Calculated properties

At the r2SCAN on HSE06 geometries level, Ti on Si's site next to interstitial C in 4H-SiC (P63mc) (4H polytype, charge +1, spin 1/2, on the quasi-cubic site of Si, about Cs symmetry, nucleus: C with 1 C at 1.29 Å, 1 Si at 1.78 Å and 1 Ti at 2.07 Å, part of the defect, 1.29 Å from the atom with the most spin) (remark: this charge is never the stable one) shows a local spin population from Voronoi analysis of 0.128 electrons.